Simulation summary

PBEsol on HSE06 geometries run on alpha-Al2O3 (R-3c), C on O's site next to interstitial Cu, charge +1, spin 1, about C1 symmetry, nucleus: Al with 5 O at 1.84 to 2.10 Å and 1 C at 1.97 Å, 1.97 Å from the atom with the most spin finished: quadrupole coupling eQVzz/h of ²⁷Al = -9.66 MHz, net spin on the atom (in its Voronoi cell) = 0.032 electrons
HSE06 run on wurtzite AlN (#186), defect pair of a missing N atom and a Si substitutional on Al, charge -1, spin 1/2, about Cs symmetry, nucleus: Al with 3 N at 2.00 to 2.01 Å, with the most spin finished: quadrupole coupling eQVzz/h of ²⁷Al = 5.75 MHz, field-gradient asymmetry η = 0.56, net spin on the atom (in its Voronoi cell) = 0.216 electrons, net s spin on the atom (in its PAW sphere) = 0.006 electrons, net p spin on the atom (in its PAW sphere) = 0.039 electrons, net d spin on the atom (in its PAW sphere) = 0.023 electrons